First-principles data

Within SOGGA11, Al6P5As (space group No. 115) is found to have a volume of 21 A^3/atom.
Within r2SCAN meta-GGA, WMoRhCu (space group No. 47) is found to have an E_form of 0.1 eV per atom.
Sn2PdTeS4Se (space group No. 1) was studied in r²SCAN+D3(BJ), where its hole effective mass mh* harmonically averaged over directions equals 0.504 m_e.
CdHg2TeSSe (space group P21) was studied in r2SCAN meta-GGA, where its highest Γ-point phonon frequency of the simulation cell equals 261.9 cm^-1 and its mixing energy relative to CdHg2S2Se and CdHg2Te2Se in the Cmc21 structure equals 6.276 meV per atom.
Within SevenNet-0+D3(BJ) (machine-learned potential), Zr2SnS5Se (space group P3m1) is found to have a lowest optical-branch frequency at the BZ center (negative for an imaginary mode) of 27.16 cm^-1.
Within DFT (PBEsol), NbRh (space group No. 10) (at p = 12 GPa) is found to have a DOS within ~0.2 eV of EF of 0.938 states/eV per atom.
Al3PAs2 (space group No. 156) (at p = 3 GPa) was studied in DFT (PBEsol) (remark: without LO-TO splitting), where its top zone-centre optical mode equals 444 cm^-1.
NaAgMgSiTe4 (space group No. 82) was studied in PET-OMat-S (machine-learned potential) (remark: without LO-TO splitting), where its top zone-centre optical mode equals 336 cm^-1.